C₉H₁₀BrNO₄S [P-1] was studied in r2SCAN+rVV10, where its energy above hull equals 276 meV/atom, its cohesive energy equals 4.68 eV/atom and its density equals 1.88 g/cm³.